First-principles data

crystal	space group	system	method	result
MnFePtNi	Pmmm	+1% biaxial strain in the (001) plane	PBE	maximum first-shell bond length around nickel 2.673 Å; ε_zz (z normal to the (001) plane) -1.256 %
Fe2CoNiB2	Pma2	+0.5% biaxial strain in the (001) plane	PBEsol	maximum first-shell bond length around nickel 2.677 Å; ε_zz (z normal to the (001) plane) -0.400 %
CoNi2Si6	#71	-0.75% biaxial strain in the (001) plane	PBEsol	maximum first-shell bond length around nickel 2.327 Å; ε_zz (z normal to the (001) plane) 0.555 %
Pt2Ni2GeSi3	Pm	+1.2% uniaxial strain along [001]	PBE	maximum first-shell bond length around nickel 2.936 Å; average transverse strain -0.376 %